Calculated properties

hexagonal dinickel phosphide by r2SCAN => net magnetic moment 0.00 μB per atom
Sb2AsSe2 (#12) by r²SCAN+D4 => net magnetic moment 0.00 μB per atom
W4Ti13N19 (#164) by r2SCAN => net magnetic moment 0.00 μB per atom
BaSc2Os (P4/nmm) by r2SCAN => net magnetic moment 0.00 μB per atom
La3Bi9O16(NO3)4 (Pmm2) by HSE06 => net magnetic moment 0.00 μB per atom
FeNi4O5 (#87) by r²SCAN+U => net magnetic moment 0.00 μB per atom
Ti5ScN4 (#12) by r2SCAN => net magnetic moment 0.00 μB per atom
SnGa2MgN4 (#114) by r2SCAN => net magnetic moment 0.00 μB per atom